1. gaseous ZnEt2(SMe2), name: (dimethyl sulfide)diethylzinc: ωB97M-V//ωB97X-D3(BJ) (remark: not checked against measurements) vertical ionization energy 8.12 eV, adiabatic ionization energy 7.23 eV
2. gaseous C2F3, name: trifluorovinyl radical: r²SCAN-D4//ωB97X-D3(BJ) (remark: not checked against measurements) vertical ionization energy 10.20 eV, vertical electron affinity 1.29 eV, anion vertical detachment energy 2.74 eV
3. gaseous AuCl(PH3), name: chloro(phosphine)gold: ωB97M-V//ωB97X-D3(BJ) (remark: not checked against measurements) vertical ionization energy 9.59 eV, adiabatic ionization energy 9.49 eV, vertical electron affinity 0.15 eV
4. gaseous IrO2(OH)2, name: dihydroxodioxoiridium: r²SCAN-D4//ωB97X-D3(BJ) (remark: not checked against measurements) vertical ionization energy 9.27 eV, adiabatic ionization energy 9.16 eV, vertical electron affinity 1.55 eV, adiabatic electron affinity 2.69 eV
5. gaseous Ti(OEt)3, name: triethoxotitanium: B2GP-PLYP-D3(BJ)//ωB97X-D3(BJ) (remark: not checked against measurements) vertical ionization energy 6.48 eV, adiabatic ionization energy 6.24 eV, adiabatic electron affinity 0.01 eV, anion vertical detachment energy 0.14 eV
6. gaseous NiCl2(NCMe), name: (acetonitrile)dichloronickel: ωB97M-V//ωB97X-D3(BJ) (remark: not checked against measurements) vertical ionization energy 9.92 eV, vertical electron affinity 1.78 eV, adiabatic electron affinity (the anion is in loosely held pieces) 2.51 eV, anion vertical detachment energy (the anion is in loosely held pieces) 3.54 eV
7. gaseous MoCl5(SMe), name: pentachloro(methanethiolato)molybdenum: r²SCAN-D4//ωB97X-D3(BJ) (remark: not checked against measurements) vertical ionization energy 8.48 eV, adiabatic ionization energy (the cation is rearranged) 7.89 eV, vertical electron affinity 3.17 eV, adiabatic electron affinity 4.39 eV, anion vertical detachment energy 4.16 eV
8. gaseous F2, name: fluorine: B2GP-PLYP-D3(BJ)//ωB97X-D3(BJ) vertical ionization energy 15.56 eV, adiabatic ionization energy 15.50 eV
9. gaseous SeOBr2, name: dibromooxoselenium: r²SCAN-D4//ωB97X-D3(BJ) (remark: not checked against measurements) vertical ionization energy 10.38 eV, adiabatic ionization energy 10.28 eV, vertical electron affinity 1.36 eV, adiabatic electron affinity 3.01 eV, anion vertical detachment energy 4.10 eV
10. gaseous SbClBr2, name: dibromochloroantimony: CCSD(T)//ωB97X-D3(BJ) (remark: not checked against measurements) vertical ionization energy 10.11 eV, adiabatic ionization energy 10.02 eV, vertical electron affinity 0.55 eV, adiabatic electron affinity 1.97 eV, anion vertical detachment energy 3.63 eV
11. gaseous Mo(NtBu)F2, name: (tert-butylimido)difluoromolybdenum: B2GP-PLYP-D3(BJ)//ωB97X-D3(BJ) (remark: not checked against measurements; spin-contaminated) vertical ionization energy 8.37 eV, adiabatic ionization energy 7.76 eV, anion vertical detachment energy 1.39 eV
12. gaseous GaMe3(AsH3), name: (arsine)trimethylgallium: r²SCAN-D4//ωB97X-D3(BJ) (remark: not checked against measurements) vertical ionization energy 8.67 eV, adiabatic ionization energy 7.80 eV